Computed values

Formula, Symmetry, Method, Result
TlAgZrSeS2, P21/m, r2SCAN, convex hull distance ΔE_hull 0.0 meV atom⁻¹; cohesive energy per atom 4.24 eV/atom; calculated density 6.22 g/cm3; E_form (SOC) -1.031 eV/atom
Ho21Cs6S34Cl, "C2/m, #12", r2SCAN+rVV10, average QTAIM atomic volume of Cs 39.2 Å^3; average QTAIM atomic volume of Ho 15.1 Å^3; average QTAIM atomic volume of S 31.6 Å^3; average QTAIM atomic volume of Cl 37.0 Å^3
PbTl4Se3, "I4/mcm, #140", r2SCAN+rVV10, Se 4p PDOS per atom integrated over occupied states 4.5; DOS-weighted average of E − E_VBM over occupied Se 4p states -2.35 eV
AgSn2Sb2, C2/m, r2SCAN+rVV10, electronic density of states N(E_F) with SO coupling 0.34 per eV per atom
Mn5Mo2VB2, "P4/mbm, #127", r2SCAN, vanadium site moment -1.39 μ_B; molybdenum site moment -0.45 μ_B; boron site moment -0.12 μ_B
KPO2NH, "R-3, #148", r2SCAN, "B/G ratio 1.83; longitudinal sound velocity 4.98 km s⁻¹; shear sound velocity 2.80 km s⁻¹; mean sound speed 3.12 km s⁻¹; Debye temp. 394 K; κ_L,min 1.1 W/(m·K)"
Zn6Co6La, "Immm, #71", r2SCAN, plasma frequency 3.65 eV; r.m.s. Fermi speed 4.38 ×10⁵ m/s; product of resistivity and mean free path 19.6 ×10⁻¹⁶ Ω m²; plasma frequency along the direction where it is lowest 2.83 eV; plasma frequency along the direction where it is highest 4.83 eV; ρλ product along the best axis 12.1 ×10⁻¹⁶ Ω m²
RhFe4Zr, "F-43m, #216", r2SCAN, Zr 4d PDOS per atom integrated over occupied states 3.2; centroid of the occupied Zr 4d PDOS (E_F = 0) -2.56 eV; Fe 3d PDOS per atom integrated over occupied states 6.7; centroid of the occupied Fe 3d PDOS (E_F = 0) -2.64 eV; Rh 4d PDOS per atom integrated over occupied states 8.3; centroid of the occupied Rh 4d PDOS (E_F = 0) -2.71 eV